crystal  symmetry  functional  remark  energy of mixing ΔE_mix (reference states: Rb2GeI4 and K2GeI4, both in space group I4/mmm) [meV per atom]
KRb3Ge2I8  Amm2  PET-MAD-S 1.6+D3(BJ) (machine-learned potential)  doubtful: the cell and its end members may not have kept one structure  0.679
KRbGeI4  Cmcm  HSE06  doubtful: the cell and its end members may not have kept one structure  0.793
K3RbGe2I8  Amm2  PBEsol+D3  doubtful: it includes the strain energy of another functional's geometry  0.950